DFT results

amorphous SiO2 with 4.1 OH per nm², band of the bend of OH bonded to Si (mixed with the motion of the slab's own bonds; the 3rd highest in wavenumber of 3 such; one mode per cell) at the reacting site before the step O-H* + SiMe2(NMe2)2 → O-SiMe(NMe2)2* + CH4, 1.5 nm² cell by PBEsol (remark: such values missed their lab check in r2SCAN+rVV10; one small patch, and a learned potential made the glass; less sure, as it couples to atoms that were held) => ν̃_harm 814 1/cm